First-principles data

Compound, System, Method, Remark, Oxygen K-edge XAS onset (0.25 Mb cross-section threshold) [eV], Absorption-weighted mean photon energy ⟨E⟩ at the O K edge from 528 to 548 eV [eV], O K-edge XAS peak position (1st of 4 peaks) [eV], "E_peak (O K-edge XAS, 2nd of 4 peaks) [eV]", O K-edge absorption peak energy (3rd of 4 peaks) [eV], 4th peak energy in O K-XANES (of 4 peaks) [eV]
amorphous InGaZnO4 (cooled at 3 K/ps), "O atom (neighbours Ga at 1.84 Å (which has 4 O), Ga at 1.86 Å (4 O), In at 2.19 Å (5 O)), defect-free, quenched sample 2, 1 eV broadening, energy scale calibrated to ZnO's measured peak", r²SCAN with half a core hole, such values missed their lab check; a learned potential made the glass, 532.48, 538.93, 535.7, 538.9, 544.3, 546.9